Calculated properties

MACE-MPA-0 (machine-learned potential) run on CaPbZr2O6 (Pmm2) finished: energy of formation = -2.94 eV per atom
DFT-r2SCAN run on Ba3HfTi2O9 (P-3m1) finished: energy of formation = -3.55 eV per atom
PET-MAD-S 1.6 (machine-learned potential) run on MoNbAl4 (P2) finished: energy of formation = -0.22 eV per atom
DFT-PBEsol run on Pt2GeSi (Pmc21) finished: energy of formation = -0.61 eV per atom